## elementary step CH3C(CH)CHC(C)CH2* + * → CH3C(C)CHC(C)CH2* + H* on Ru(10-15)
r²SCAN+rVV10//rev-vdW-DF2 results
remark: the same calculation in rev-vdW-DF2 missed its lab check
forward activation barrier from the adsorbed reactant: 0.63 eV

## C–Si bond scission of adsorbed SiC to C* and Si* on Rh(211)
optB88-vdW//rev-vdW-DF2 results
remark: the same calculation in rev-vdW-DF2 missed its lab check
forward activation barrier from the adsorbed reactant: 0.44 eV

## the reaction SiH2F* → SiH2* + F* on W(110)
rev-vdW-DF2 results
remark: this method missed its lab check
forward activation barrier from the adsorbed reactant: 0.71 eV

## the reaction SiCl2I2* → SiCl2I* + I* on Si-terminated tetragonal MoSi2(112)
RPBE//rev-vdW-DF2 results
remark: an adsorbate has partly split; the reactant is unbound in this method, so this means little
forward activation barrier from the adsorbed reactant: 0.02 eV

## elementary step CH3CH2CH* + * → CH3CH2C* + H* on Co(0001)
optB88-vdW//rev-vdW-DF2 results
remark: the same calculation in rev-vdW-DF2 missed its lab check
forward activation barrier from the adsorbed reactant: 0.10 eV

## the reaction CH3NH2* → CH3* + NH2* on Si-terminated tetragonal WSi2(112)
optB88-vdW//rev-vdW-DF2 results
remark: the same calculation in rev-vdW-DF2 missed its lab check
forward activation barrier from the adsorbed reactant: 1.53 eV
TS energy vs. gas-phase reactant: 0.26 eV

## reaction SiH2OC(CH3)(CHC(CH3)(O))* → SiHOC(CH3)(CHC(CH3)(O))* + H* on Sc/Si-terminated ScSi(010) (axes c < a < b)
RPBE//rev-vdW-DF2 results
remark: the program warned about an electronic state; the barrier may be too low, as DFT didn't follow the whole path
forward activation barrier from the adsorbed reactant: 0.49 eV

## reaction AlH2(acac)* → AlH2* + acac* on Al-terminated θ-CuAl2(001), acac: acetylacetonate
RPBE//rev-vdW-DF2 results
remark: the surface itself rearranges; DFT didn't follow the whole path
forward activation barrier from the adsorbed reactant: 0.83 eV

## formation of cyclo[C(CH3)CH2CH2CH2CH2CH]* and H* from cyclo[C(CH3)CH2CH2CH2CH2CH2]* on the Mo(110) facet
rev-vdW-DF2 results
remark: this method missed its lab check
forward activation barrier from the adsorbed reactant: 0.18 eV

## *SiH3Cl → *SiH3 + *Cl on NiSi2(111) (Si-terminated)
RPBE//rev-vdW-DF2 results
remark: the reactant is unbound in this method, so this means little
forward activation barrier from the adsorbed reactant: 0.76 eV

## reaction C6H6* → cyclo[CCHCHCHCHCH]* + H* on Mo/N-terminated β-Mo2N(001)
RPBE//rev-vdW-DF2 results
forward activation barrier from the adsorbed reactant: 1.17 eV
TS energy vs. gas-phase reactant: 0.27 eV

## *SiClI2 → *SiClI + *I on TaSi2(10-12) (Si-terminated)
r²SCAN+rVV10//rev-vdW-DF2 results
remark: the same calculation in rev-vdW-DF2 missed its lab check
forward activation barrier from the adsorbed reactant: 0.08 eV

## surface reaction CH3CH(CH3)NCH_ads → CH3C(CH3)NCH_ads + H_ads on NiSi(111), Ni/Si termination
rev-vdW-DF2 results
remark: this method missed its lab check
forward activation barrier from the adsorbed reactant: 1.01 eV

## surface reaction CHCC(a) → CH(a) + C2(a) over Ni-terminated Ni2Si(100) (δ phase, axes b < a < c)
RPBE//rev-vdW-DF2 results
forward activation barrier from the adsorbed reactant: 1.51 eV

## CH3OH_ad → CH2OH_ad + H_ad on PtSi (011) (Si-terminated, axes b < a < c)
RPBE//rev-vdW-DF2 results
forward activation barrier from the adsorbed reactant: 1.45 eV
TS energy vs. gas-phase reactant: 1.20 eV

## the reaction Al(dmap)I* → AlI* + dmap* on Al/Ni-terminated NiAl(110), dmap: 1-dimethylamino-2-propoxide
r²SCAN+rVV10//rev-vdW-DF2 results
remark: the same calculation in rev-vdW-DF2 missed its lab check
forward activation barrier from the adsorbed reactant: 1.77 eV

## surface reaction Al(N(CH3)2)F(ads) → Al(N(CH3)2)(ads) + F(ads) on RuAl(100) with Al termination
r²SCAN+rVV10//rev-vdW-DF2 results
remark: the same calculation in rev-vdW-DF2 missed its lab check
forward activation barrier from the adsorbed reactant: 0.97 eV

## Ti(NH2)F2* dissociation into TiF2* and NH2* on the N/Ti-terminated TiN(100) surface
RPBE//rev-vdW-DF2 results
forward activation barrier from the adsorbed reactant: 1.34 eV

## surface reaction AlHF2_ads → AlF2_ads + H_ads on CoAl(110), Al/Co termination
RPBE//rev-vdW-DF2 results
forward activation barrier from the adsorbed reactant: 0.02 eV
TS energy vs. gas-phase reactant: -2.05 eV

## CHNH2* dissociation into NH2* and CH* on the Al/Rh-terminated RhAl(110) surface
RPBE//rev-vdW-DF2 results
forward activation barrier from the adsorbed reactant: 1.12 eV

## the reaction SiH3N(CH3)2* → SiH2N(CH3)2* + H* on Si-terminated MnP-type RhSi(011) (axes b < a < c)
RPBE//rev-vdW-DF2 results
remark: it probably has a faster way to split
forward activation barrier from the adsorbed reactant: 0.07 eV
TS energy vs. gas-phase reactant: -0.54 eV

## elementary step CH2* + * → CH* + H* on Ir(111)
RPBE//rev-vdW-DF2 results
remark: the saddle is mainly another motion than the bond's breaking
forward activation barrier from the adsorbed reactant: 0.10 eV

## the reaction CN* → C* + N* on N-terminated ε-TaN(10-11)
RPBE//rev-vdW-DF2 results
forward activation barrier from the adsorbed reactant: 2.25 eV

## elementary step Al(C2H5)Br2* → Al(C2H5)Br* + Br* on the Al-terminated (110) surface of γ-TiAl
rev-vdW-DF2 results
remark: this method missed its lab check; the top lies below the separated reactants or products
forward activation barrier from the adsorbed reactant: 0.08 eV
TS energy vs. gas-phase reactant: -1.79 eV

## the reaction cyclo[CH2CH2CH2CH2CH]* → cyclo[CH2CH2CH2CHCH]* + H* on Si-terminated CoSi2(111)
optB88-vdW//rev-vdW-DF2 results
remark: the same calculation in rev-vdW-DF2 missed its lab check
forward activation barrier from the adsorbed reactant: 1.15 eV

## bond scission of adsorbed CH3NCH that gives CH3N* and CH* on Si-terminated C54-type TiSi2(111)
RPBE//rev-vdW-DF2 results
remark: the surface itself rearranges
forward activation barrier from the adsorbed reactant: 0.96 eV

## the reaction CH2CO* → CH2C* + O* on Pt(111)
RPBE//rev-vdW-DF2 results
forward activation barrier from the adsorbed reactant: 2.53 eV
TS energy vs. gas-phase reactant: 1.44 eV

## *SiHN(CH3)2 → *SiN(CH3)2 + *H on Mo3Si(110) (Si-terminated)
rev-vdW-DF2 results
remark: this method missed its lab check
forward activation barrier from the adsorbed reactant: 0.28 eV